Calculated properties

| crystal | theory | calculated excess of the least direct gap over the band gap by DD-RSH-CAM [eV] |
|---|---|---|
| Zn2SiO4-IV | DD-RSH-CAM with spin-orbit coupling | 0.00 |